Simulation summary

AuLa8Zn2 (010) (space group C2/m, monoclinic), 7.8 Å thin film; r²SCAN+D3(BJ); WF: 3.0 eV
S10SnW4 (space group Cm, monoclinic), 2D sheet, 2 ML; rVV10; WF: 5.6 eV
MgIrP (space group Pnma), (100) surface, 12.7 Å film; MGGAC; WF: 4.6 eV
Nb2W, film, in (001) orientation,, ~10 Å thick, outermost Nb replaced by Si; hybrid DFT (HSE06); WF: 4.7 eV
CuRh3 (11-20) (space group R-3m, rhombohedral), 8.0 Å thin film; DFT (LDA); WF: 4.8 eV
Ag3Au2 (001) (space group C2/m, monoclinic), 4.5 Å thin film; r²SCAN+SOC; WF: 4.4 eV
CuPd2Sn4 (10-11) (space group R-3m, rhombohedral), 11.0 Å thin film; vdW-DF3-opt1; WF: 4.5 eV
AuPtSn2Sr, film, in (100) orientation,, with a thickness of about 9 Å, orientation given in the ordered crystal's own axes; DFT-PBEsol; WF: 4.0 eV
NiRu (11-20) (space group P3m1, trigonal), 3.9 Å thin film; hybrid DFT (HSE06) (remark: doubtful); WF: 4.2 eV
I2PdTe, S substitutional on I (SI) (2-fold site) in a sheet, 12.5% S substitution; DFT (r2SCAN) (remark: doubtful); WF: 6.0 eV
B19 IrW (001) (space group Pmma, orthorhombic), 4.8 Å thin film; DFT-PBEsol; WF: 5.2 eV
Ag2Au6Zn3 (100) (space group C2/m, monoclinic), 9.2 Å thin film; r²SCAN+D4+SOC; WF: 4.6 eV
Au2Zn3 (11-20) (space group P-3m1, trigonal), 8.6 Å thin film; DFT-PBEsol; WF: 4.7 eV
Au3CuHf2 (110) (space group P4mm, tetragonal), 4.9 Å thin film; DFT (r2SCAN); WF: 4.4 eV
AuCuHfIn, film, in (110) orientation,, approximately 9 Å thick; DFT (LDA); WF: 4.5 eV
Ta8Nb3 (space group C2/m), (100) surface, 7.7 Å film; HISS; WF: 3.8 eV
FeLa (11-20) (space group R-3m, rhombohedral), 7.9 Å thin film; DFT-PBEsol; WF: 3.0 eV
Co2GaGe2 (0001) (space group P-3m1, trigonal), 9.4 Å thin film; DFT (LDA); WF: 4.6 eV
AgAu4Cu3Sn4 (010) (space group C2/m, monoclinic), 6.5 Å thin film; DFT (r2SCAN) (remark: doubtful: the k-mesh, or the interpolation on it, may be too coarse); WF: 4.5 eV
GaInLa2 (110) (space group Fm-3m, cubic), 10.8 Å thin film; HSE12; WF: 2.8 eV
CaIn2LaPt4 (11-20) (space group P-6m2, hexagonal), 6.9 Å thin film; DFT-PBEsol; WF: 3.7 eV
YZr2Ga (space group Cmcm), (110) surface, 8.3 Å film; r²SCAN+SOC; WF: 3.1 eV
AgBa2Sr (010) (space group Pnma, orthorhombic), 11.1 Å thin film; r²SCAN+SOC; WF: 2.3 eV
Hf2PSe2 (space group R-3m, rhombohedral), 2D sheet, 2 ML; DFT (LDA) (remark: doubtful); WF: 5.5 eV